{"compound": "CrPt12Zn3", "space_group": "P4/mmm", "method": "PET-OMat-S (machine-learned potential)", "isotropic shear modulus μ (Hill approximation) [GPa]": 68.16, "polycrystalline Young's modulus (Hill) [GPa]": 180.6, "elastic stiffness c11 [GPa]": 234.6, "elastic stiffness c12 [GPa]": 137.4, "elastic stiffness c13 [GPa]": 143.1, "elastic stiffness c33 [GPa]": 231.7}
{"compound": "CaInI3", "space_group": "R3m", "method": "r2SCAN", "isotropic shear modulus μ (Hill approximation) [GPa]": 6.92, "polycrystalline Young's modulus (Hill) [GPa]": 17.83, "elastic stiffness c11 [GPa]": 23.77, "elastic stiffness c12 [GPa]": 9.15, "elastic stiffness c13 [GPa]": 10.21}
{"compound": "hexagonal intermetallic YAgAl", "space_group": "P63/mmc", "method": "PET-OMat-S (machine-learned potential)", "isotropic shear modulus μ (Hill approximation) [GPa]": 35.42, "polycrystalline Young's modulus (Hill) [GPa]": 91.18, "elastic stiffness c11 [GPa]": 143.6, "elastic stiffness c12 [GPa]": 52.98, "elastic stiffness c13 [GPa]": 48.99, "elastic stiffness c33 [GPa]": 80.69}
{"compound": "orthorhombic intermetallic Hf15Co", "space_group": "Cmmm", "method": "SevenNet-0 (machine-learned potential)", "isotropic shear modulus μ (Hill approximation) [GPa]": 7.58, "polycrystalline Young's modulus (Hill) [GPa]": 22.18, "νH": 0.462, "isotropic aggregate VP [km s⁻¹]": 2.857, "polycrystalline transverse sound velocity [km s⁻¹]": 0.756, "θD^el [K]": 92.53}
{"compound": "monoclinic intermetallic Ca2Ag2Ni7Au", "space_group": "Pm", "method": "MACE-MPA-0 (machine-learned potential)", "isotropic shear modulus μ (Hill approximation) [GPa]": 48.08, "polycrystalline Young's modulus (Hill) [GPa]": 124.4, "νH": 0.294, "isotropic aggregate VP [km s⁻¹]": 4.458, "polycrystalline transverse sound velocity [km s⁻¹]": 2.408, "θD^el [K]": 323.9}
{"compound": "cubic Pb4Po3Te", "space_group": "Pm-3m", "method": "r2SCAN", "isotropic shear modulus μ (Hill approximation) [GPa]": 24.44, "polycrystalline Young's modulus (Hill) [GPa]": 60.99, "elastic stiffness c11 [GPa]": 109.2, "elastic stiffness c12 [GPa]": 5.90, "elastic stiffness c44 [GPa]": 14.03}
{"compound": "orthorhombic Sc4SnSe3 (scandium tin selenide)", "space_group": "Cmmm", "system": "using the Sc4GeSe3 cell parameters", "method": "PET-OMat-S (machine-learned potential)", "isotropic shear modulus μ (Hill approximation) [GPa]": 42.42, "polycrystalline Young's modulus (Hill) [GPa]": 110.1, "νH": 0.298, "isotropic aggregate VP [km s⁻¹]": 5.255, "polycrystalline transverse sound velocity [km s⁻¹]": 2.817, "θD^el [K]": 340.6}
{"compound": "hexagonal ZrSi2 (zirconium disilicide)", "space_group": "P6222", "method": "PET-OMat-S (machine-learned potential)", "isotropic shear modulus μ (Hill approximation) [GPa]": 76.91, "polycrystalline Young's modulus (Hill) [GPa]": 190.2, "elastic stiffness c11 [GPa]": 222.5, "elastic stiffness c12 [GPa]": 53.42, "elastic stiffness c13 [GPa]": 65.34, "elastic stiffness c33 [GPa]": 277.4, "expt.": "ZrSi2 (Cmcm): Young's modulus 268 GPa (293 K)"}
{"compound": "rhombohedral CdHg2Zn2Se5 (cadmium mercury zinc selenide)", "space_group": "R3m", "method": "Stillinger-Weber (force field)", "isotropic shear modulus μ (Hill approximation) [GPa]": 24.66, "polycrystalline Young's modulus (Hill) [GPa]": 64.83, "elastic stiffness c11 [GPa]": 100.3, "elastic stiffness c12 [GPa]": 44.41, "elastic stiffness c13 [GPa]": 36.92, "elastic stiffness c33 [GPa]": 88.73}
{"compound": "tetragonal intermetallic V2RhCo", "space_group": "P4/mmm", "method": "PET-OMat-S (machine-learned potential)", "isotropic shear modulus μ (Hill approximation) [GPa]": 74.77, "polycrystalline Young's modulus (Hill) [GPa]": 200.5, "elastic stiffness c11 [GPa]": 344.2, "elastic stiffness c12 [GPa]": 93.64, "elastic stiffness c13 [GPa]": 177.6, "elastic stiffness c33 [GPa]": 308.7}
{"compound": "cubic He (helium)", "space_group": "Fm-3m", "system": "at 4 GPa", "method": "r2SCAN+D3(BJ)", "isotropic shear modulus μ (Hill approximation) [GPa]": 7.58, "polycrystalline Young's modulus (Hill) [GPa]": 19.74, "elastic stiffness c11 [GPa]": 21.86, "elastic stiffness c12 [GPa]": 13.95, "elastic stiffness c44 [GPa]": 11.71}
{"compound": "monoclinic BaPtP6 (barium platinum phosphide)", "space_group": "C2/m", "method": "PBEsol", "isotropic shear modulus μ (Hill approximation) [GPa]": 28.06, "polycrystalline Young's modulus (Hill) [GPa]": 71.14, "νH": 0.268, "isotropic aggregate VP [km s⁻¹]": 4.238, "polycrystalline transverse sound velocity [km s⁻¹]": 2.387, "θD^el [K]": 282.8}
{"compound": "tetragonal CCl6SeSr6", "space_group": "P4/mmm", "method": "r2SCAN", "isotropic shear modulus μ (Hill approximation) [GPa]": 21.87, "polycrystalline Young's modulus (Hill) [GPa]": 54.56, "elastic stiffness c11 [GPa]": 88.19, "elastic stiffness c12 [GPa]": 10.62, "elastic stiffness c13 [GPa]": 11.73, "elastic stiffness c33 [GPa]": 79.87}
{"compound": "rhombohedral Ta2V2C3 (tantalum vanadium carbide)", "space_group": "R3m", "method": "PET-OMAD-S (machine-learned potential)", "isotropic shear modulus μ (Hill approximation) [GPa]": 57.93, "polycrystalline Young's modulus (Hill) [GPa]": 161.5, "elastic stiffness c11 [GPa]": 439.5, "elastic stiffness c12 [GPa]": 143.1, "elastic stiffness c13 [GPa]": 179.3, "elastic stiffness c33 [GPa]": 407.2}
{"compound": "monoclinic AlBiIn3P3", "space_group": "Pm", "method": "PET-OMAD-S (machine-learned potential)", "isotropic shear modulus μ (Hill approximation) [GPa]": 23.63, "polycrystalline Young's modulus (Hill) [GPa]": 62.18, "νH": 0.315, "isotropic aggregate VP [km s⁻¹]": 4.089, "polycrystalline transverse sound velocity [km s⁻¹]": 2.124, "θD^el [K]": 236.8}
{"compound": "NiPd3Au3Al", "space_group": "C222", "method": "SevenNet-0 (machine-learned potential)", "remark": "doubtful: it relaxed to a cell whose proportions differ from the given one's by over 8%", "isotropic shear modulus μ (Hill approximation) [GPa]": 25.65, "polycrystalline Young's modulus (Hill) [GPa]": 72.90, "maximum zone-centre phonon frequency ω_max of the modelled cell [1/cm]": 249.6, "ΔE vs. C2/c order [meV/atom]": -9.213, "νH": 0.421, "isotropic aggregate VP [km s⁻¹]": 3.777}
{"compound": "LaHg2Zn", "space_group": "Fm-3m", "method": "PET-MAD-S 1.6 (machine-learned potential)", "isotropic shear modulus μ (Hill approximation) [GPa]": 4.66, "polycrystalline Young's modulus (Hill) [GPa]": 13.66, "elastic stiffness c11 [GPa]": 81.01, "elastic stiffness c12 [GPa]": 61.45, "elastic stiffness c44 [GPa]": 2.69, "νH": 0.467}
{"compound": "trigonal Ca2F2Se", "space_group": "P-3m1", "system": "using the Ca2SF2 cell parameters", "method": "PBEsol", "isotropic shear modulus μ (Hill approximation) [GPa]": 42.34, "polycrystalline Young's modulus (Hill) [GPa]": 109.1, "elastic stiffness c11 [GPa]": 126.2, "elastic stiffness c12 [GPa]": 54.33, "elastic stiffness c13 [GPa]": 66.11}
{"compound": "Mo2RhNi", "space_group": "Pmmn", "method": "MACE-MPA-0 (machine-learned potential)", "isotropic shear modulus μ (Hill approximation) [GPa]": 87.15, "polycrystalline Young's modulus (Hill) [GPa]": 234.3, "νH": 0.344, "isotropic aggregate VP [km s⁻¹]": 5.926, "polycrystalline transverse sound velocity [km s⁻¹]": 2.889, "θD^el [K]": 400.4}
{"compound": "rhombohedral KSbF6 (potassium hexafluoroantimonate(V))", "space_group": "R-3", "method": "PBEsol", "isotropic shear modulus μ (Hill approximation) [GPa]": 6.47, "polycrystalline Young's modulus (Hill) [GPa]": 16.75, "elastic stiffness c11 [GPa]": 24.25, "elastic stiffness c12 [GPa]": 11.48, "elastic stiffness c13 [GPa]": 6.73}
{"compound": "monoclinic Al2GaIn3PSb5", "space_group": "Cm", "method": "PET-MAD-S 1.6 (machine-learned potential)", "isotropic shear modulus μ (Hill approximation) [GPa]": 25.32, "polycrystalline Young's modulus (Hill) [GPa]": 64.84, "νH": 0.280, "Vickers hardness predicted by an empirical model [GPa]": 3.824, "isotropic aggregate VP [km s⁻¹]": 4.052, "polycrystalline transverse sound velocity [km s⁻¹]": 2.239}
{"compound": "Mn2Co4GeSb", "space_group": "P4/mmm", "method": "PET-OMat-S (machine-learned potential)", "isotropic shear modulus μ (Hill approximation) [GPa]": 81.47, "polycrystalline Young's modulus (Hill) [GPa]": 211.2, "elastic stiffness c11 [GPa]": 299.0, "elastic stiffness c12 [GPa]": 68.65, "elastic stiffness c13 [GPa]": 143.8, "elastic stiffness c33 [GPa]": 244.1}
{"compound": "orthorhombic GdCoGe3 (gadolinium cobalt germanide)", "space_group": "Pmn21", "method": "PET-OMat-S (machine-learned potential)", "isotropic shear modulus μ (Hill approximation) [GPa]": 49.20, "polycrystalline Young's modulus (Hill) [GPa]": 124.8, "energy per atom referenced to the I4mm structure [meV/atom]": 52.35, "νH": 0.269, "isotropic aggregate VP [km s⁻¹]": 4.474, "polycrystalline transverse sound velocity [km s⁻¹]": 2.516}
{"compound": "hexagonal intermetallic ScNiGa", "space_group": "P-62m", "method": "PET-OMat-S (machine-learned potential)", "isotropic shear modulus μ (Hill approximation) [GPa]": 50.97, "polycrystalline Young's modulus (Hill) [GPa]": 132.1, "elastic stiffness c11 [GPa]": 175.4, "elastic stiffness c12 [GPa]": 70.55, "elastic stiffness c13 [GPa]": 88.57, "elastic stiffness c33 [GPa]": 129.9}
{"compound": "C", "space_group": "P43212", "method": "SevenNet-0 (machine-learned potential)", "isotropic shear modulus μ (Hill approximation) [GPa]": 395.6, "polycrystalline Young's modulus (Hill) [GPa]": 949.9, "elastic stiffness c11 [GPa]": 1130, "elastic stiffness c12 [GPa]": 225.6, "elastic stiffness c13 [GPa]": 296.4, "elastic stiffness c33 [GPa]": 880.4, "expt.": "C (diamond, Fd-3m): shear modulus 536 GPa (Voigt average of single-crystal constants), Young's modulus 1200 GPa (298 K)"}
{"compound": "cubic Cs3RbBr4 (cesium rubidium bromide)", "space_group": "Im-3m", "method": "PET-MAD-S 1.6 (machine-learned potential)", "isotropic shear modulus μ (Hill approximation) [GPa]": 9.71, "polycrystalline Young's modulus (Hill) [GPa]": 23.60, "elastic stiffness c11 [GPa]": 30.89, "elastic stiffness c12 [GPa]": 5.28, "elastic stiffness c44 [GPa]": 8.06, "νH": 0.215}
{"compound": "hexagonal LiAlC (lithium aluminum carbide)", "space_group": "P63/mmc", "method": "PET-OMAD-S (machine-learned potential)", "isotropic shear modulus μ (Hill approximation) [GPa]": 47.12, "polycrystalline Young's modulus (Hill) [GPa]": 116.6, "elastic stiffness c11 [GPa]": 265.6, "elastic stiffness c12 [GPa]": 146.6, "elastic stiffness c13 [GPa]": 25.37, "elastic stiffness c33 [GPa]": 41.95}
{"compound": "trigonal CsLaZnF6 (cesium lanthanum zinc fluoride)", "space_group": "P312", "method": "PET-MAD-S 1.6+D3(BJ) (machine-learned potential)", "isotropic shear modulus μ (Hill approximation) [GPa]": 9.29, "polycrystalline Young's modulus (Hill) [GPa]": 25.18, "elastic stiffness c11 [GPa]": 54.18, "elastic stiffness c12 [GPa]": 38.40, "elastic stiffness c13 [GPa]": 19.39, "elastic stiffness c33 [GPa]": 27.99}
{"compound": "Na3BrI2", "space_group": "Imm2", "method": "PET-OMat-S (machine-learned potential)", "isotropic shear modulus μ (Hill approximation) [GPa]": 2.09, "polycrystalline Young's modulus (Hill) [GPa]": 5.91, "νH": 0.415, "isotropic aggregate VP [km s⁻¹]": 2.337, "polycrystalline transverse sound velocity [km s⁻¹]": 0.893, "θD^el [K]": 86.36}
{"compound": "tetragonal Zr5N4 (zirconium nitride)", "space_group": "I4/m", "method": "MACE-MPA-0 (machine-learned potential)", "isotropic shear modulus μ (Hill approximation) [GPa]": 113.1, "polycrystalline Young's modulus (Hill) [GPa]": 284.8, "elastic stiffness c11 [GPa]": 338.2, "elastic stiffness c12 [GPa]": 113.4, "elastic stiffness c13 [GPa]": 118.4, "elastic stiffness c33 [GPa]": 402.7}
{"compound": "orthorhombic AsSbSiZn", "space_group": "I212121", "method": "MACE-MPA-0 (machine-learned potential)", "isotropic shear modulus μ (Hill approximation) [GPa]": 24.23, "polycrystalline Young's modulus (Hill) [GPa]": 64.04, "νH": 0.321, "isotropic aggregate VP [km s⁻¹]": 4.388, "polycrystalline transverse sound velocity [km s⁻¹]": 2.251, "θD^el [K]": 256.1}
{"compound": "rhombohedral Cd4STe3", "space_group": "R3m", "method": "r2SCAN", "isotropic shear modulus μ (Hill approximation) [GPa]": 14.54, "polycrystalline Young's modulus (Hill) [GPa]": 39.26, "elastic stiffness c11 [GPa]": 67.15, "elastic stiffness c12 [GPa]": 33.19, "elastic stiffness c13 [GPa]": 30.06}